Simulation summary

Task: estimate the LDA result for Zn-substituted m-phase Hf0.5Zr0.5O2 (P21/c) with a Zn cation fraction of 9.38% and a compensating O-vacancy fraction of 4.69% (stress-free, one quasi-random Zr15Hf14Zn3O61 cell) (remark: not checked against measurements).
Answer: mean optical permittivity 4.99

Task: estimate the LDA result for Co-substituted m-phase Hf0.5Zr0.5O2 (P21/c) with a Co cation fraction of 9.38% and a compensating O-vacancy fraction of 4.69% (stress-free, one quasi-random Zr15Hf14Co3O61 cell) (remark: not checked against measurements; the gap is narrow, which makes responses unsure).
Answer: mean optical permittivity 5.34

Task: estimate the r2SCAN+rVV10 result for polar o-Hf0.5Zr0.5O2 co-doped on the cation sublattice with Y (6.25%) and Ta (6.25%) (stress-free, one quasi-random Hf14Zr14Y2Ta2O64 cell) (remark: not checked against measurements).
Answer: mean optical permittivity 4.90

Q: What does HSE06 give for tetragonal (P42/nmc) Hf0.5Zr0.5O2 with Er on 18.8% of the cation sites and compensating vacancies on 4.69% of the O sites (stress-free, one quasi-random Hf13Zr13Er6O61 cell) (remark: not checked against measurements; the tetragonal cell is distorted, and is tetragonal only on average; nearer to cubic than to tetragonal)?
A: The mean optical permittivity is 4.41.

Task: estimate the HSE06 result for Al-Ta co-doped m-HfO2 (P21/c), 6.25 cat% Al and 6.25 cat% Ta (stress-free, one quasi-random Hf28Al2Ta2O64 cell) (remark: not checked against measurements).
Answer: mean optical permittivity 4.27

Task: estimate the PBEsol result for tetragonal (P42/nmc) ZrO2 co-doped with 3.12 at.% Sc and 3.12 at.% V (cation basis) (stress-free, one quasi-random Zr30ScVO64 cell) (remark: not checked against measurements).
Answer: mean optical permittivity 5.63

Q: What does r2SCAN give for Pca2₁ HfO2 with 12.5% Ta on cation sites and 6.25% N on anion sites (stress-free, one quasi-random Hf28Ta4O60N4 cell) (remark: not checked against measurements)?
A: The mean optical permittivity is 5.05.

Q: What does r2SCAN+rVV10 give for the P21/c polymorph of ZrO2 with an overall cation-site La occupancy of 12.5%, a compensating O-site vacancy fraction of 3.12% and the dopants ordered to fill contiguous cation planes one at a time, perpendicular to the polar polymorph's c axis (stress-free, Zr28La4O62 cell) (remark: not checked against measurements)?
A: The mean optical permittivity is 4.81.